Relaxed structures from a DFT study of Cr on Si's site at the threading edge (a-type) dislocation in SiC (P63mc)

They can include metastable forms and reference structures, such as a clean host or a free molecule. Learned potentials proposed many of the starting structures, and made any amorphous part.

The defect in the perfect supercell (C240CrSi239, charge -2, net moment 4 μB), relaxed in r2SCAN:
480
Lattice="15.3883 -15.992 0 15.3883 15.992 0 0 0 10.0766" pbc="T T T"
C 13.846 -13.32 1.888
C 16.93 -13.32 1.888
C 12.309 -10.654 1.888
C 15.388 -10.657 1.885
C 18.468 -10.653 1.888
C 7.696 -7.997 1.887
C 10.772 -7.992 1.888
C 13.85 -7.992 1.887
C 16.927 -7.992 1.887
C 20.005 -7.992 1.888
C 6.158 -5.333 1.887
C 9.235 -5.33 1.887
C 12.311 -5.329 1.887
C 15.388 -5.328 1.887
C 18.465 -5.329 1.887
C 21.542 -5.33 1.887
C 24.618 -5.333 1.887
C 4.62 -2.668 1.885
C 7.697 -2.666 1.887
C 10.774 -2.665 1.887
C 13.85 -2.664 1.887
C 16.927 -2.664 1.887
C 20.003 -2.665 1.887
C 23.079 -2.666 1.887
C 26.157 -2.668 1.885
C 3.085 -0.001 1.888
C 6.163 -0.002 1.888
C 9.237 -0.001 1.888
C 12.313 0 1.887
C 15.388 0.001 1.887
C 18.464 0 1.887
C 21.539 -0.001 1.888
C 24.613 -0.002 1.888
C 27.691 -0.001 1.888
C 4.617 2.666 1.887
C 7.695 2.664 1.888
C 10.772 2.665 1.887
C 13.85 2.665 1.887
C 16.927 2.665 1.887
C 20.004 2.665 1.887
C 23.082 2.664 1.888
C 26.159 2.666 1.887
C 6.155 5.331 1.888
C 9.232 5.329 1.888
C 12.31 5.329 1.887
C 15.388 5.33 1.887
C 18.467 5.329 1.887
C 21.545 5.329 1.888
C 24.622 5.331 1.888
C 7.692 7.995 1.887
C 10.768 7.992 1.888
C 13.848 7.994 1.888
C 16.928 7.994 1.888
C 20.008 7.992 1.888
C 12.305 10.654 1.888
C 15.388 10.659 1.887
C 18.472 10.654 1.888
C 13.845 13.319 1.888
C 16.931 13.319 1.888
C 0 -0.001 1.996
Si 15.388 -14.234 2.51
Si 13.85 -11.556 2.514
Si 16.927 -11.557 2.514
Si 9.235 -8.886 2.518
Si 12.311 -8.886 2.518
Si 15.388 -8.889 2.516
Si 18.465 -8.886 2.518
Si 21.542 -8.886 2.518
Si 7.694 -6.219 2.518
Si 10.772 -6.219 2.518
Si 13.85 -6.22 2.518
Si 16.927 -6.22 2.518
Si 20.005 -6.219 2.518
Si 23.083 -6.219 2.518
Si 6.152 -3.552 2.516
Si 9.232 -3.553 2.518
Si 12.31 -3.554 2.518
Si 15.388 -3.554 2.518
Si 18.466 -3.554 2.518
Si 21.545 -3.553 2.518
Si 24.625 -3.552 2.516
Si 1.523 -0.88 2.511
Si 4.611 -0.886 2.514
Si 7.693 -0.888 2.518
Si 10.772 -0.888 2.518
Si 13.85 -0.888 2.518
Si 16.927 -0.888 2.518
Si 20.005 -0.888 2.518
Si 23.084 -0.888 2.518
Si 26.166 -0.886 2.514
Si 29.253 -0.88 2.511
Si 3.069 1.772 2.515
Si 6.149 1.774 2.517
Si 9.23 1.776 2.518
Si 12.31 1.777 2.518
Si 15.388 1.778 2.518
Si 18.467 1.777 2.518
Si 21.546 1.776 2.518
Si 24.628 1.774 2.517
Si 27.707 1.771 2.515
Si 4.611 4.438 2.517
Si 7.69 4.44 2.518
Si 10.77 4.442 2.518
Si 13.849 4.444 2.518
Si 16.928 4.444 2.518
Si 20.007 4.442 2.518
Si 23.086 4.44 2.518
Si 26.165 4.438 2.517
Si 9.231 7.106 2.518
Si 12.31 7.109 2.518
Si 15.388 7.111 2.518
Si 18.467 7.109 2.518
Si 21.546 7.106 2.518
Si 10.772 9.773 2.518
Si 13.85 9.778 2.517
Si 16.927 9.778 2.517
Si 20.005 9.773 2.518
Si 12.316 12.44 2.514
Si 15.388 12.447 2.515
Si 18.461 12.44 2.514
C 15.388 -14.203 4.426
C 13.849 -11.542 4.409
C 16.928 -11.542 4.409
C 9.235 -8.885 4.413
C 12.31 -8.88 4.413
C 15.388 -8.879 4.411
C 18.466 -8.88 4.413
C 21.542 -8.885 4.413
C 7.697 -6.221 4.413
C 10.773 -6.217 4.413
C 13.85 -6.216 4.412
C 16.927 -6.216 4.412
C 20.003 -6.217 4.413
C 23.079 -6.221 4.413
C 6.16 -3.557 4.411
C 9.236 -3.554 4.412
C 12.312 -3.552 4.413
C 15.388 -3.552 4.413
C 18.465 -3.552 4.413
C 21.541 -3.554 4.412
C 24.616 -3.557 4.411
C 1.55 -0.896 4.426
C 4.624 -0.893 4.409
C 7.699 -0.89 4.413
C 10.774 -0.888 4.413
C 13.85 -0.887 4.413
C 16.926 -0.887 4.413
C 20.002 -0.888 4.413
C 23.078 -0.89 4.413
C 26.152 -0.893 4.409
C 29.226 -0.896 4.426
C 3.077 1.776 4.413
C 6.155 1.776 4.413
C 9.233 1.776 4.413
C 12.311 1.777 4.413
C 15.388 1.777 4.413
C 18.466 1.777 4.413
C 21.543 1.776 4.413
C 24.622 1.776 4.413
C 27.7 1.776 4.413
C 4.615 4.442 4.413
C 7.693 4.441 4.413
C 10.771 4.442 4.413
C 13.849 4.442 4.413
C 16.927 4.442 4.413
C 20.006 4.442 4.413
C 23.084 4.441 4.413
C 26.161 4.442 4.413
C 9.23 7.105 4.413
C 12.309 7.107 4.413
C 15.388 7.107 4.413
C 18.467 7.107 4.413
C 21.546 7.105 4.413
C 10.768 9.769 4.413
C 13.849 9.772 4.413
C 16.928 9.772 4.413
C 20.009 9.769 4.413
C 12.304 12.432 4.409
C 15.388 12.438 4.413
C 18.473 12.432 4.409
Si 13.855 -13.325 5.038
Si 16.922 -13.325 5.038
Si 12.315 -10.663 5.037
Si 15.388 -10.663 5.035
Si 18.462 -10.663 5.037
Si 7.697 -7.997 5.037
Si 10.774 -7.996 5.037
Si 13.85 -7.997 5.036
Si 16.926 -7.997 5.036
Si 20.003 -7.996 5.037
Si 6.157 -5.331 5.036
Si 9.234 -5.33 5.036
Si 12.311 -5.331 5.036
Si 15.388 -5.331 5.036
Si 18.465 -5.331 5.036
Si 21.543 -5.33 5.036
Si 24.62 -5.331 5.036
Si 4.616 -2.666 5.035
Si 7.693 -2.666 5.036
Si 10.772 -2.665 5.036
Si 13.85 -2.665 5.036
Si 16.927 -2.665 5.036
Si 20.005 -2.665 5.036
Si 23.083 -2.666 5.036
Si 26.161 -2.666 5.035
Si 0 -0.001 5.048
Si 3.077 -0.007 5.038
Si 6.152 -0.003 5.037
Si 9.232 -0.001 5.037
Si 12.31 0 5.036
Si 15.388 0.001 5.036
Si 18.466 0 5.037
Si 21.545 -0.001 5.037
Si 24.624 -0.003 5.037
Si 27.7 -0.006 5.038
Si 4.608 2.66 5.039
Si 7.689 2.663 5.037
Si 10.769 2.665 5.037
Si 13.849 2.667 5.037
Si 16.928 2.667 5.037
Si 20.007 2.665 5.037
Si 23.088 2.663 5.037
Si 26.169 2.66 5.04
Si 6.15 5.328 5.037
Si 9.229 5.329 5.037
Si 12.309 5.332 5.037
Si 15.388 5.334 5.037
Si 18.468 5.332 5.037
Si 21.548 5.329 5.037
Si 24.627 5.328 5.037
Si 7.691 7.995 5.037
Si 10.769 7.996 5.037
Si 13.849 8.001 5.037
Si 16.928 8.001 5.037
Si 20.008 7.996 5.037
Si 12.309 10.664 5.037
Si 15.388 10.67 5.04
Si 18.468 10.664 5.037
Si 13.845 13.329 5.038
Si 16.932 13.329 5.038
C 13.846 -13.313 6.916
C 16.93 -13.313 6.916
C 12.309 -10.656 6.924
C 15.388 -10.655 6.923
C 18.468 -10.656 6.924
C 7.696 -7.997 6.925
C 10.771 -7.993 6.925
C 13.849 -7.992 6.925
C 16.927 -7.992 6.925
C 20.005 -7.993 6.925
C 6.158 -5.333 6.925
C 9.234 -5.33 6.925
C 12.311 -5.328 6.925
C 15.388 -5.328 6.925
C 18.465 -5.328 6.925
C 21.542 -5.33 6.925
C 24.618 -5.333 6.925
C 4.622 -2.669 6.923
C 7.698 -2.666 6.925
C 10.774 -2.665 6.925
C 13.85 -2.664 6.925
C 16.927 -2.664 6.925
C 20.003 -2.665 6.925
C 23.079 -2.666 6.925
C 26.155 -2.669 6.923
C 3.091 -0.005 6.916
C 6.161 -0.001 6.924
C 9.237 0 6.925
C 12.312 0 6.925
C 15.388 0.001 6.925
C 18.464 0 6.925
C 21.54 0 6.925
C 24.615 -0.001 6.925
C 27.686 -0.005 6.916
C 4.617 2.665 6.928
C 7.695 2.664 6.926
C 10.772 2.665 6.926
C 13.85 2.665 6.925
C 16.927 2.665 6.925
C 20.004 2.665 6.926
C 23.082 2.664 6.926
C 26.16 2.665 6.928
C 6.155 5.331 6.926
C 9.232 5.329 6.925
C 12.31 5.329 6.926
C 15.388 5.33 6.926
C 18.466 5.329 6.926
C 21.545 5.329 6.925
C 24.622 5.331 6.926
C 7.693 7.995 6.925
C 10.769 7.992 6.925
C 13.849 7.994 6.926
C 16.928 7.994 6.926
C 20.008 7.992 6.925
C 12.307 10.655 6.925
C 15.388 10.66 6.929
C 18.47 10.655 6.925
C 13.84 13.316 6.916
C 16.937 13.316 6.916
C 0 -0.001 6.953
Si 12.315 -12.437 7.567
Si 15.388 -12.443 7.557
Si 18.461 -12.437 7.567
Si 10.774 -9.772 7.558
Si 13.85 -9.775 7.557
Si 16.926 -9.774 7.557
Si 20.002 -9.772 7.558
Si 9.234 -7.107 7.556
Si 12.311 -7.108 7.556
Si 15.388 -7.108 7.556
Si 18.465 -7.108 7.556
Si 21.543 -7.107 7.556
Si 4.616 -4.441 7.557
Si 7.694 -4.442 7.556
Si 10.772 -4.442 7.556
Si 13.85 -4.442 7.556
Si 16.927 -4.442 7.556
Si 20.005 -4.442 7.556
Si 23.083 -4.442 7.556
Si 26.161 -4.441 7.557
Si 3.074 -1.775 7.557
Si 6.153 -1.777 7.557
Si 9.232 -1.777 7.556
Si 12.31 -1.777 7.556
Si 15.388 -1.776 7.556
Si 18.466 -1.777 7.556
Si 21.544 -1.777 7.556
Si 24.624 -1.777 7.557
Si 27.703 -1.775 7.558
Si 1.56 0.901 7.572
Si 4.614 0.884 7.567
Si 7.693 0.886 7.558
Si 10.772 0.888 7.557
Si 13.85 0.889 7.556
Si 16.927 0.889 7.556
Si 20.005 0.888 7.557
Si 23.084 0.886 7.558
Si 26.162 0.884 7.567
Si 29.216 0.901 7.573
Si 6.15 3.551 7.559
Si 9.23 3.552 7.557
Si 12.309 3.554 7.556
Si 15.388 3.555 7.556
Si 18.467 3.554 7.556
Si 21.547 3.552 7.557
Si 24.627 3.551 7.559
Si 7.691 6.218 7.557
Si 10.769 6.218 7.557
Si 13.849 6.221 7.557
Si 16.928 6.221 7.557
Si 20.008 6.218 7.557
Si 23.086 6.218 7.557
Si 9.232 8.884 7.556
Si 12.308 8.885 7.558
Si 15.388 8.889 7.559
Si 18.468 8.885 7.558
Si 21.545 8.884 7.556
Si 13.846 11.552 7.568
Si 16.931 11.552 7.567
Si 15.388 14.189 7.573
C 15.388 -12.428 9.447
C 3.086 -1.782 9.447
C 27.691 -1.782 9.447
C 1.693 0.977 9.399
C 29.084 0.977 9.4
C 15.389 14.036 9.4
C 12.296 -12.404 9.457
C 18.48 -12.404 9.457
C 10.764 -9.759 9.451
C 13.848 -9.764 9.451
C 16.928 -9.764 9.451
C 20.012 -9.759 9.451
C 9.231 -7.103 9.451
C 12.31 -7.103 9.451
C 15.388 -7.103 9.451
C 18.467 -7.103 9.451
C 21.545 -7.103 9.451
C 4.622 -4.448 9.451
C 7.697 -4.442 9.451
C 10.773 -4.441 9.451
C 13.85 -4.44 9.451
C 16.927 -4.44 9.451
C 20.004 -4.441 9.451
C 23.08 -4.442 9.451
C 26.154 -4.448 9.451
C 6.163 -1.779 9.451
C 9.237 -1.777 9.451
C 12.312 -1.776 9.451
C 15.388 -1.776 9.451
C 18.464 -1.776 9.451
C 21.539 -1.777 9.451
C 24.614 -1.779 9.451
C 4.653 0.884 9.457
C 7.71 0.888 9.451
C 10.778 0.888 9.451
C 13.851 0.888 9.451
C 16.925 0.888 9.451
C 19.998 0.888 9.451
C 23.066 0.888 9.451
C 26.123 0.884 9.457
C 6.16 3.556 9.452
C 9.235 3.552 9.451
C 12.312 3.552 9.451
C 15.388 3.552 9.451
C 18.465 3.552 9.451
C 21.542 3.552 9.451
C 24.616 3.556 9.452
C 7.695 6.219 9.451
C 10.769 6.213 9.451
C 13.849 6.215 9.451
C 16.928 6.215 9.451
C 20.007 6.213 9.451
C 23.081 6.219 9.451
C 9.231 8.882 9.451
C 12.302 8.869 9.451
C 15.388 8.877 9.452
C 18.474 8.869 9.451
C 21.546 8.882 9.451
C 13.827 11.519 9.457
C 16.95 11.518 9.457
Cr 0 -0.001 10.043
Si 13.845 -13.337 10.068
Si 16.931 -13.337 10.067
Si 12.304 -10.652 10.075
Si 15.388 -10.668 10.071
Si 18.472 -10.652 10.075
Si 7.694 -7.996 10.075
Si 10.769 -7.992 10.075
Si 13.849 -7.997 10.074
Si 16.927 -7.997 10.074
Si 20.008 -7.992 10.075
Si 6.154 -5.33 10.074
Si 9.231 -5.329 10.075
Si 12.31 -5.33 10.074
Si 15.388 -5.331 10.074
Si 18.466 -5.33 10.074
Si 21.545 -5.329 10.075
Si 24.622 -5.33 10.074
Si 4.61 -2.662 10.071
Si 7.692 -2.664 10.074
Si 10.771 -2.665 10.075
Si 13.849 -2.665 10.075
Si 16.927 -2.665 10.075
Si 20.005 -2.665 10.075
Si 23.084 -2.664 10.074
Si 26.166 -2.662 10.071
Si 3.071 0.008 10.068
Si 6.166 0.001 10.075
Si 9.237 0 10.075
Si 12.312 0 10.075
Si 15.388 0.001 10.075
Si 18.464 0.001 10.075
Si 21.539 0 10.075
Si 24.611 0.001 10.075
Si 27.706 0.008 10.068
Si 4.611 2.662 10.072
Si 7.693 2.664 10.074
Si 10.771 2.665 10.075
Si 13.85 2.666 10.075
Si 16.927 2.666 10.075
Si 20.005 2.665 10.075
Si 23.084 2.663 10.074
Si 26.166 2.662 10.072
Si 6.154 5.33 10.074
Si 9.231 5.328 10.075
Si 12.31 5.33 10.075
Si 15.388 5.331 10.075
Si 18.467 5.33 10.075
Si 21.546 5.328 10.075
Si 24.623 5.33 10.074
Si 7.694 7.996 10.075
Si 10.769 7.991 10.075
Si 13.849 7.996 10.074
Si 16.928 7.996 10.074
Si 20.008 7.991 10.075
Si 12.306 10.65 10.075
Si 15.388 10.666 10.072
Si 18.471 10.65 10.075
Si 13.86 13.327 10.068
Si 16.916 13.327 10.068

The defect in the perfect supercell (C240CrSi239, charge -2, net moment 4 μB), relaxed in r2SCAN:
480
Lattice="15.3883 -15.992 0 15.3883 15.992 0 0 0 10.0766" pbc="T T T"
Si 16.932 -13.347 0.01
Si 0.02 0.005 0.01
Si 3.054 0.013 0.006
C 13.85 -13.327 1.886
C 16.926 -13.306 1.908
C 12.312 -10.661 1.888
C 15.386 -10.654 1.883
C 18.469 -10.653 1.885
C 7.695 -7.998 1.887
C 10.773 -7.996 1.887
C 13.849 -7.992 1.886
C 16.927 -7.992 1.886
C 20.006 -7.991 1.887
C 6.157 -5.334 1.887
C 9.234 -5.331 1.886
C 12.31 -5.329 1.886
C 15.388 -5.328 1.886
C 18.466 -5.328 1.886
C 21.544 -5.328 1.887
C 24.62 -5.332 1.887
C 4.619 -2.671 1.882
C 7.695 -2.666 1.886
C 10.772 -2.665 1.886
C 13.85 -2.664 1.886
C 16.927 -2.664 1.886
C 20.004 -2.664 1.887
C 23.081 -2.665 1.887
C 26.158 -2.668 1.886
C 3.091 -0.008 1.905
C 6.16 0 1.882
C 9.235 0 1.886
C 12.312 0 1.887
C 15.389 0 1.887
C 18.466 0.001 1.887
C 21.542 0 1.887
C 24.618 -0.001 1.887
C 27.692 -0.002 1.883
C 30.759 -0.01 1.908
C 4.617 2.666 1.885
C 7.694 2.665 1.887
C 10.772 2.665 1.887
C 13.85 2.665 1.887
C 16.928 2.665 1.887
C 20.005 2.665 1.887
C 23.083 2.665 1.887
C 26.161 2.664 1.888
C 6.155 5.332 1.887
C 9.233 5.329 1.887
C 12.31 5.329 1.887
C 15.389 5.329 1.887
C 18.466 5.33 1.887
C 21.544 5.33 1.887
C 24.622 5.33 1.887
C 7.694 7.996 1.887
C 10.771 7.993 1.887
C 13.849 7.994 1.887
C 16.927 7.994 1.887
C 20.006 7.994 1.887
C 12.308 10.657 1.887
C 15.388 10.659 1.888
C 18.466 10.659 1.887
C 13.844 13.319 1.885
C 16.926 13.324 1.885
Si 15.395 -14.219 2.53
Si 13.856 -11.556 2.519
Si 16.928 -11.543 2.526
Si 9.235 -8.886 2.518
Si 12.313 -8.888 2.518
Si 15.389 -8.887 2.518
Si 18.466 -8.886 2.519
Si 21.542 -8.887 2.518
Si 7.693 -6.219 2.518
Si 10.771 -6.22 2.517
Si 13.849 -6.22 2.518
Si 16.927 -6.221 2.517
Si 20.006 -6.219 2.518
Si 23.083 -6.22 2.518
Si 6.151 -3.552 2.518
Si 9.23 -3.553 2.517
Si 12.309 -3.553 2.517
Si 15.388 -3.554 2.517
Si 18.466 -3.554 2.517
Si 21.545 -3.553 2.518
Si 24.624 -3.554 2.518
Si 1.537 -0.884 2.526
Si 4.618 -0.891 2.522
Si 7.689 -0.887 2.518
Si 10.769 -0.888 2.518
Si 13.848 -0.888 2.517
Si 16.927 -0.888 2.517
Si 20.006 -0.888 2.518
Si 23.085 -0.888 2.518
Si 26.163 -0.888 2.518
Si 29.233 -0.893 2.526
Si 3.072 1.776 2.527
Si 6.147 1.775 2.519
Si 9.228 1.776 2.518
Si 12.308 1.777 2.518
Si 15.388 1.777 2.518
Si 18.467 1.777 2.518
Si 21.546 1.777 2.518
Si 24.627 1.776 2.518
Si 27.708 1.774 2.519
Si 4.611 4.438 2.519
Si 7.689 4.439 2.519
Si 10.769 4.441 2.518
Si 13.849 4.443 2.518
Si 16.928 4.443 2.518
Si 20.006 4.443 2.518
Si 23.086 4.442 2.518
Si 26.166 4.439 2.519
Si 9.231 7.105 2.518
Si 12.31 7.107 2.518
Si 15.388 7.109 2.518
Si 18.466 7.109 2.518
Si 21.544 7.108 2.518
Si 10.772 9.772 2.518
Si 13.85 9.775 2.519
Si 16.927 9.777 2.519
Si 20.003 9.776 2.518
Si 12.313 12.438 2.52
Si 15.389 12.444 2.519
Si 18.463 12.445 2.519
C 15.387 -14.215 4.416
C 13.852 -11.549 4.415
C 16.928 -11.528 4.4
C 9.235 -8.886 4.413
C 12.312 -8.884 4.413
C 15.387 -8.876 4.412
C 18.468 -8.875 4.412
C 21.543 -8.883 4.413
C 7.697 -6.222 4.412
C 10.773 -6.219 4.412
C 13.849 -6.215 4.412
C 16.927 -6.214 4.412
C 20.006 -6.214 4.412
C 23.081 -6.219 4.413
C 6.159 -3.559 4.412
C 9.235 -3.555 4.412
C 12.311 -3.552 4.412
C 15.388 -3.551 4.412
C 18.466 -3.551 4.412
C 21.543 -3.552 4.412
C 24.617 -3.556 4.412
C 1.537 -0.896 4.412
C 4.632 -0.898 4.398
C 7.699 -0.89 4.412
C 10.775 -0.888 4.412
C 13.851 -0.887 4.412
C 16.927 -0.887 4.412
C 20.003 -0.887 4.412
C 23.079 -0.888 4.412
C 26.152 -0.892 4.412
C 29.219 -0.902 4.4
C 3.082 1.781 4.412
C 6.155 1.775 4.413
C 9.234 1.776 4.413
C 12.311 1.777 4.413
C 15.389 1.777 4.413
C 18.466 1.777 4.413
C 21.544 1.777 4.413
C 24.621 1.776 4.413
C 27.7 1.774 4.415
C 4.616 4.445 4.413
C 7.693 4.441 4.413
C 10.772 4.441 4.413
C 13.85 4.442 4.413
C 16.928 4.442 4.413
C 20.005 4.442 4.413
C 23.084 4.442 4.413
C 26.162 4.441 4.413
C 9.231 7.105 4.413
C 12.31 7.105 4.413
C 15.388 7.106 4.413
C 18.466 7.106 4.413
C 21.545 7.106 4.413
C 10.768 9.768 4.413
C 13.848 9.77 4.413
C 16.927 9.771 4.413
C 20.006 9.771 4.413
C 12.304 12.43 4.412
C 15.385 12.435 4.413
C 18.467 12.437 4.413
Si 13.863 -13.335 5.045
Si 12.319 -10.666 5.038
Si 15.397 -10.662 5.039
Si 18.462 -10.66 5.044
Si 7.697 -7.997 5.036
Si 10.775 -7.998 5.036
Si 13.852 -7.995 5.037
Si 16.928 -7.996 5.036
Si 20.004 -7.994 5.038
Si 6.156 -5.33 5.037
Si 9.233 -5.331 5.036
Si 12.311 -5.33 5.036
Si 15.389 -5.33 5.036
Si 18.466 -5.33 5.036
Si 21.544 -5.33 5.036
Si 24.62 -5.332 5.036
Si 4.616 -2.659 5.041
Si 7.692 -2.665 5.036
Si 10.77 -2.665 5.036
Si 13.849 -2.665 5.036
Si 16.927 -2.665 5.036
Si 20.005 -2.665 5.036
Si 23.083 -2.665 5.036
Si 26.161 -2.667 5.037
Si 6.148 -0.004 5.041
Si 9.23 -0.001 5.037
Si 12.31 0 5.036
Si 15.388 0 5.036
Si 18.466 0 5.036
Si 21.544 0 5.036
Si 24.623 -0.002 5.037
Si 27.704 -0.007 5.039
Si 4.606 2.661 5.044
Si 7.686 2.661 5.038
Si 10.768 2.664 5.037
Si 13.848 2.665 5.036
Si 16.927 2.666 5.036
Si 20.007 2.666 5.036
Si 23.087 2.664 5.037
Si 26.169 2.661 5.038
Si 6.148 5.327 5.039
Si 9.228 5.328 5.037
Si 12.308 5.33 5.037
Si 15.388 5.332 5.037
Si 18.467 5.332 5.037
Si 21.547 5.331 5.037
Si 24.627 5.328 5.037
Si 7.691 7.994 5.037
Si 10.769 7.994 5.037
Si 13.848 7.997 5.037
Si 16.927 7.999 5.037
Si 20.006 7.998 5.037
Si 12.308 10.66 5.038
Si 15.387 10.667 5.039
Si 18.466 10.668 5.038
Si 13.846 13.329 5.044
Si 16.926 13.336 5.043
Si 16.93 -13.328 5.063
Si 0.002 -0.003 5.062
Si 3.074 0.001 5.053
C 13.854 -13.329 6.931
C 16.943 -13.174 6.883
C 12.31 -10.66 6.926
C 15.377 -10.634 6.926
C 18.488 -10.629 6.929
C 7.696 -8 6.925
C 10.772 -7.996 6.925
C 13.845 -7.985 6.925
C 16.928 -7.987 6.925
C 20.013 -7.981 6.926
C 6.16 -5.341 6.925
C 9.234 -5.332 6.925
C 12.309 -5.327 6.925
C 15.388 -5.326 6.925
C 18.467 -5.326 6.925
C 21.546 -5.325 6.925
C 24.619 -5.333 6.925
C 4.627 -2.688 6.928
C 7.697 -2.668 6.924
C 10.773 -2.665 6.925
C 13.85 -2.664 6.925
C 16.927 -2.663 6.925
C 20.004 -2.663 6.925
C 23.081 -2.664 6.925
C 26.154 -2.67 6.925
C 3.185 -0.063 6.875
C 30.652 -0.091 6.882
C 6.179 0.001 6.928
C 9.243 0 6.925
C 12.315 0 6.925
C 15.39 0.001 6.925
C 18.465 0.001 6.925
C 21.54 0.001 6.925
C 24.611 0 6.925
C 27.671 -0.004 6.926
C 4.62 2.673 6.927
C 7.698 2.666 6.926
C 10.774 2.665 6.926
C 13.851 2.665 6.925
C 16.928 2.665 6.925
C 20.005 2.665 6.925
C 23.082 2.665 6.926
C 26.16 2.665 6.926
C 6.16 5.335 6.926
C 9.234 5.329 6.926
C 12.311 5.328 6.926
C 15.389 5.329 6.925
C 18.467 5.329 6.925
C 21.544 5.329 6.925
C 24.622 5.329 6.925
C 7.695 7.997 6.926
C 10.769 7.989 6.926
C 13.849 7.991 6.926
C 16.928 7.992 6.926
C 20.006 7.992 6.926
C 12.303 10.645 6.926
C 15.387 10.652 6.926
C 18.467 10.655 6.926
C 13.833 13.29 6.93
C 16.922 13.318 6.926
Si 3.077 -1.763 7.549
Cr 1.536 0.889 7.524
Si 4.603 0.881 7.549
Si 12.324 -12.446 7.557
Si 15.411 -12.426 7.552
Si 18.453 -12.432 7.556
Si 10.776 -9.776 7.556
Si 13.85 -9.767 7.555
Si 16.933 -9.775 7.553
Si 20.009 -9.762 7.555
Si 9.234 -7.109 7.556
Si 12.31 -7.105 7.556
Si 15.389 -7.107 7.555
Si 18.468 -7.107 7.555
Si 21.546 -7.103 7.556
Si 4.62 -4.445 7.555
Si 7.692 -4.442 7.554
Si 10.77 -4.441 7.555
Si 13.849 -4.442 7.555
Si 16.927 -4.442 7.555
Si 20.006 -4.441 7.556
Si 23.084 -4.44 7.556
Si 26.161 -4.445 7.555
Si 6.149 -1.775 7.553
Si 9.23 -1.776 7.554
Si 12.309 -1.777 7.555
Si 15.388 -1.777 7.556
Si 18.466 -1.777 7.556
Si 21.545 -1.776 7.556
Si 24.623 -1.777 7.555
Si 27.704 -1.782 7.554
Si 7.696 0.886 7.555
Si 10.772 0.888 7.556
Si 13.85 0.888 7.556
Si 16.927 0.889 7.556
Si 20.005 0.888 7.556
Si 23.082 0.888 7.556
Si 26.156 0.885 7.555
Si 29.239 0.863 7.552
Si 6.147 3.55 7.554
Si 9.229 3.551 7.556
Si 12.309 3.553 7.556
Si 15.388 3.554 7.556
Si 18.467 3.554 7.556
Si 21.546 3.553 7.556
Si 24.627 3.552 7.556
Si 7.692 6.217 7.556
Si 10.769 6.215 7.556
Si 13.849 6.218 7.556
Si 16.928 6.22 7.556
Si 20.006 6.219 7.556
Si 23.086 6.217 7.556
Si 9.232 8.883 7.556
Si 12.307 8.879 7.556
Si 15.388 8.885 7.556
Si 18.466 8.886 7.556
Si 21.546 8.882 7.556
Si 13.843 11.539 7.555
Si 16.926 11.557 7.554
Si 15.377 14.222 7.556
C 6.155 -1.778 9.45
C 4.616 0.888 9.45
C 7.698 0.889 9.45
C 12.311 -12.438 9.452
C 15.391 -12.434 9.453
C 18.468 -12.43 9.456
C 10.772 -9.773 9.451
C 13.848 -9.768 9.45
C 16.928 -9.769 9.45
C 20.01 -9.766 9.451
C 9.233 -7.108 9.451
C 12.309 -7.105 9.451
C 15.388 -7.105 9.45
C 18.467 -7.105 9.45
C 21.546 -7.104 9.451
C 4.617 -4.447 9.45
C 7.694 -4.443 9.45
C 10.771 -4.441 9.45
C 13.849 -4.441 9.45
C 16.927 -4.441 9.45
C 20.005 -4.44 9.451
C 23.083 -4.441 9.451
C 26.16 -4.445 9.451
C 3.078 -1.778 9.45
C 9.233 -1.777 9.45
C 12.311 -1.776 9.45
C 15.388 -1.776 9.451
C 18.466 -1.776 9.451
C 21.543 -1.776 9.451
C 24.62 -1.777 9.451
C 27.697 -1.78 9.451
C 10.774 0.888 9.451
C 13.851 0.888 9.451
C 16.927 0.888 9.451
C 20.004 0.888 9.451
C 23.08 0.888 9.451
C 26.156 0.888 9.45
C 29.236 0.884 9.453
C 6.157 3.555 9.451
C 9.234 3.553 9.451
C 12.312 3.552 9.451
C 15.389 3.552 9.451
C 18.466 3.553 9.451
C 21.544 3.553 9.451
C 24.621 3.553 9.451
C 7.696 6.22 9.451
C 10.772 6.217 9.451
C 13.85 6.216 9.451
C 16.928 6.217 9.451
C 20.005 6.217 9.451
C 23.083 6.218 9.451
C 9.234 8.884 9.451
C 12.309 8.879 9.452
C 15.388 8.88 9.452
C 18.466 8.881 9.451
C 21.545 8.881 9.451
C 13.847 11.541 9.451
C 16.927 11.546 9.451
C 15.383 14.208 9.456
C 1.534 0.891 9.588
Si 13.862 -13.334 10.071
Si 12.315 -10.665 10.074
Si 15.391 -10.669 10.072
Si 18.467 -10.667 10.074
Si 7.694 -7.997 10.074
Si 10.772 -7.998 10.074
Si 13.85 -7.998 10.074
Si 16.928 -8.001 10.073
Si 20.007 -7.998 10.075
Si 6.152 -5.329 10.074
Si 9.23 -5.33 10.074
Si 12.309 -5.331 10.074
Si 15.388 -5.332 10.074
Si 18.467 -5.332 10.074
Si 21.546 -5.33 10.075
Si 24.624 -5.331 10.074
Si 4.607 -2.66 10.07
Si 7.687 -2.662 10.073
Si 10.768 -2.664 10.074
Si 13.848 -2.666 10.074
Si 16.927 -2.666 10.074
Si 20.006 -2.665 10.074
Si 23.086 -2.664 10.074
Si 26.166 -2.664 10.074
Si 6.144 0.004 10.07
Si 9.228 0.001 10.074
Si 12.309 0 10.074
Si 15.388 0 10.074
Si 18.466 0 10.074
Si 21.545 0 10.074
Si 24.625 0.001 10.074
Si 27.708 0.002 10.072
Si 4.606 2.661 10.07
Si 7.688 2.664 10.074
Si 10.769 2.665 10.074
Si 13.849 2.665 10.074
Si 16.927 2.665 10.074
Si 20.006 2.665 10.074
Si 23.086 2.665 10.075
Si 26.167 2.663 10.074
Si 6.153 5.328 10.074
Si 9.231 5.329 10.075
Si 12.31 5.33 10.075
Si 15.388 5.331 10.075
Si 18.467 5.331 10.075
Si 21.545 5.33 10.074
Si 24.624 5.329 10.075
Si 7.694 7.995 10.075
Si 10.772 7.994 10.075
Si 13.85 7.996 10.075
Si 16.927 7.997 10.075
Si 20.005 7.997 10.074
Si 12.313 10.66 10.075
Si 15.39 10.664 10.074
Si 18.464 10.665 10.074
Si 13.856 13.328 10.074
Si 16.926 13.337 10.07
